First-principles data

pristine Ru(0001), surface Ru atom (bonded to 9 Ru, and to C of the adsorbate; level with the adsorbate-free surface's top heavy atom; one of 3 alike) beside reacted AlMe2Cl (split into CH3Al (on Ru), CH3 (on Ru) and Cl (on Ru)), adsorbate coverage of 0.99 per nm² by r²SCAN on r²SCAN+rVV10 geometries (remark: other products may be lower) => initial-state Bader charge of Ru (no core hole) 0.07 e, Bader charge of Ru with the core hole (hole charge included) -0.21 e
W at the Rh/TiN coincidence phase boundary with (111) planes facing each other and Ti-terminated TiN, area per solute 1.00 nm², supercell with 16:13 surface cells, rotation angle 13.9°, in-plane strains in TiN of -0.4% and -0.4% by RPBE (remark: the same calculation in r2SCAN missed its lab check; an idealized interface, with no sites tried inside the TiN; the conductor would break within itself first) => free-surface minus interface segregation energy per solute atom (Rice-Wang, negative = embrittling), with the solute on the Rh fracture surface -0.49 eV